Computed values

Q: What does r2SCAN give for an O atom (neighbours Ga at 1.86 Å (which has 5 O), Zn at 1.97 Å (4 O), Zn at 2.14 Å (5 O), In at 2.20 Å (5 O)) in amorphous InGaZnO4 (quenched structure 6, no defects) (remark: not checked against measurements; a learned potential made the glass)?
A: The initial-state ΔBE(O 1s) vs. the O mean in the defect-free film is 0.01 eV.